DFT results

beta-Si3N4 (P63/m), +2.25% biaxial strain in the (0001) plane, other dimensions held by HSE06@PBE => calculated smallest direct gap 5.910 eV [lab value: unstrained Si3N4 (c (cubic), Fd-3m): band gap 4.8 eV]